| Formula | Symmetry | System | Functional | Remark | Result | measured |
|---|---|---|---|---|---|---|
| Sc5InN6 | P4/mmm | -3% biaxial strain in the (001) plane, other dimensions held | PET-MAD-S 1.6 (machine-learned potential) | - | energy relative to the unstrained cell 35.46 meV/atom; mean in-plane stress, positive in tension -18.10 GPa | - |
| tetragonal CBrN | P4/nmm | - | HSE06+D3 | - | lattice constant a 5.099 Å; lattice constant c 5.759 Å; density 2.349 g/cm³; mean distance to the nearest neighbour 1.363 Å; shortest distance from C to its first shell of neighbours 1.157 Å; longest distance from C to its first shell of neighbours 1.157 Å | CBrN (Pmmn): density 2.015 g/cm³ (293 K) |
| Ba3Al3CdAu4 | Cm | - | PET-MAD-S 1.6 (machine-learned potential) | without LO-TO splitting | top optical phonon 302 cm-1 | - |
| cubic La₃Ag₃Sb₄ | I4̄3d | - | DFT (r2SCAN) | - | volume 26.8 Å³/atom | - |
| monoclinic C₁₄H₄S₁₂ | P2₁ | -0.8% uniaxial strain parallel to [100] | HSE06+D3 | - | longest distance from S to its first shell of neighbours 1.752 Å | - |
| hexagonal Hf₃IrAg₂Al₃ | P6̄2m | at 12 GPa | DFT (PBEsol) | - | reflectance at 589 nm 50.06 %; refractive index at 589 nm 2.875; extinction coefficient at 589 nm 2.831; refractive index at 193 nm 1.712; extinction coefficient at 193 nm 2.243 | - |
| tetragonal BaSrCo₄C₄ | I422 | - | DFT (r2SCAN) | - | energy of formation 0.15 eV/atom | - |
| tetragonal Sr₂Pd₄ZnPb₃ | P4̄m2 | - | LAK | - | density of states within about 0.2 eV of the Fermi level 0.481 states/eV per atom | - |